DFT results

Calculations on berthierite (FeSb2S4) (Pnma) with r²SCAN yield a net moment of 0.00 μB per atom.

With r²SCAN, we obtain for magnesium orthosilicate (Mg2SiO4) (P-3m1) a bulk modulus of 125 GPa. As measured, Mg2SiO4 (forsterite (olivine), Pnma) has a bulk modulus of 129.5 GPa (single crystal, 298 K, adiabatic).

Calculations on In2Ga4O9 (C2/m) (temperature: 300) with r²SCAN yield a lattice thermal conductivity in its best direction at 300 K by the Boltzmann equation in r2SCAN of 14.86 W/(m K), a mean lattice thermal conductivity with one isotope of each element at 300 K by the Boltzmann equation in r2SCAN of 11.75 W/(m K), a share of the heat-carrying phonons' scattering that is by four-phonon collisions at 300 K by the Boltzmann equation in r2SCAN of 4.5 %, a free path beyond which half of the heat is carried at 300 K by the Boltzmann equation in r2SCAN of 104.0 nm, a lattice thermal conductivity along a at 300 K by the Boltzmann equation in r2SCAN of 9.08 W/(m K) and a lattice thermal conductivity along b at 300 K by the Boltzmann equation in r2SCAN of 14.86 W/(m K).

Calculations on TaMo2B2 (P4/mbm) with the bands' velocities (r²SCAN, with PBEsol's spin-orbit correction) yield a plasma energy in r2SCAN, with any correction for spin-orbit coupling of 4.60 eV.

With G0W0 from r²SCAN, we obtain for Bi2TiO5 (Cmc2_1) a complexity factor of the holes by G0W0 of 1.0, a hole mass by G0W0, in the lightest direction of 1.09 mₑ, a hole mass by G0W0, in the heaviest direction of 6.99 mₑ, an assured complexity factor of the holes by G0W0 of 1.0 and an assured density-of-states mass of the holes by G0W0 of 1.74 mₑ.

With HSEsol, we obtain for Ag3SbO4 (P4122) an energy of formation of -0.67 eV per atom.

Calculations on Zn3Ta2O8 (C2/c) with r²SCAN yield a bulk modulus of 133 GPa.

With r²SCAN with the coupling to phonons, we obtain for Ru3AlSi2 (Pmma) a Sommerfeld coefficient γ in r2SCAN of 2.64 mJ/(mol K²).

With r²SCAN's bands with HSE06's correction to the gap (with spin-orbit coupling), we obtain for Ba2Sc2O5 (Ima2) (temperature: 300, carriers: electrons, doping: 19) a computed band gap with spin-orbit coupling of 4.31 eV.

With r²SCAN, we obtain for the (310) face of magnesioferrite (magnesium ferrite) a surface energy of 1.32 J/m².

Calculations on monoclinic strontium aluminate (temperature: 300) with Boltzmann equation in PBEsol yield a mean lattice thermal conductivity at 300 K by the Boltzmann equation in PBEsol of 2.46 W/(m K), a lattice thermal conductivity in its worst direction at 300 K by the Boltzmann equation in PBEsol of 2.24 W/(m K), a ratio of the best direction's lattice thermal conductivity to the worst's at 300 K by the Boltzmann equation in PBEsol of 1.17, a mean width of the phonons, as a share of their frequency, at 300 K by the Boltzmann equation in PBEsol of 2.51 % and a share of the lattice thermal conductivity that is tunnelling between modes at 300 K by the Boltzmann equation in PBEsol of 22.73 %.

With r²SCAN+rVV10, we obtain for La3YS6 (R-3) a net moment of 0.00 μB per atom.

With r²SCAN, we obtain for the (011) face of Sr3Rh8B6 (Fmmm) a work function of 3.11 eV.

Calculations on KAg2PS4 (I-42m) with r²SCAN+rVV10 yield a net moment of 0.00 μB per atom.

Calculations on BaAu2GeSe4 (I222) with r²SCAN yield an electronic permittivity of 7.39.

Calculations on LaCuSb2 (P4/nmm) with the bands' velocities (r²SCAN, with PBEsol's spin-orbit correction) yield a plasma energy in r2SCAN, with any correction for spin-orbit coupling of 4.48 eV.